First-principles data

GFN1-xTB (tight binding) predicts that ordered Si0.5Ge0.5 [Amm2] ((100) plane strained biaxially by -1.2%) has a lowest zone-center optical phonon frequency (negative if imaginary) of 54.09 cm⁻¹. DFT-PBEsol gives PdCd3 [Pm-3m] (under uniaxial strain of +3% in the [001] direction) a lowest zone-center optical phonon frequency (negative if imaginary) of 88.30 cm⁻¹. DFT-PBEsol predicts that rock-salt YSe [Fm-3m] (-3% biaxial strain in the (001) plane) has a lowest zone-center optical phonon frequency (negative if imaginary) of 200.8 cm⁻¹. GFN1-xTB (tight binding) predicts that ordered AgCl0.5I0.5 [P4mm] (remark: doubtful: it relaxed to a cell whose proportions differ from the given one's by over 8%) has a lowest zone-center optical phonon frequency (negative if imaginary) of -27.71 cm⁻¹. DFT (r2SCAN) predicts that ordered Sc0.8Ga0.2N [I4/mmm] (lattice parameters set to Sc4InN5 values) has a lowest zone-center optical phonon frequency (negative if imaginary) of -133.6 cm⁻¹. GFN1-xTB (tight binding) gives In7PAs6 [R3] a lowest zone-center optical phonon frequency (negative if imaginary) of 33.74 cm⁻¹. DFT-PBE gives β-TaNO (under uniaxial strain of -2.4% in the [001] direction) a lowest zone-center optical phonon frequency (negative if imaginary) of 124.9 cm⁻¹. DFT-PBEsol predicts that akimotoite (magnesium metasilicate) [R-3] has a lowest zone-center optical phonon frequency (negative if imaginary) of 282.5 cm⁻¹. DFT-PBE gives Be3ZnO4 [Amm2] (uniaxial strain ∥ [010]: +2.25%, transverse dimensions constant) a lowest zone-center optical phonon frequency (negative if imaginary) of 120.4 cm⁻¹. CHGNet 0.3.0 (machine-learned potential) predicts that IrSi (iridium monosilicide) [P213] (uniaxial strain ∥ [001]: +1%, transverse dimensions constant) has a lowest zone-center optical phonon frequency (negative if imaginary) of 41.38 cm⁻¹. rev-vdW-DF2 predicts that SnSSe [P-3m1] has a lowest zone-center optical phonon frequency (negative if imaginary) of 30.51 cm⁻¹. MACE-MPA-0 (machine-learned potential) gives ordered K0.5Li0.5BiO3 [R3] a lowest zone-center optical phonon frequency (negative if imaginary) of 87.57 cm⁻¹.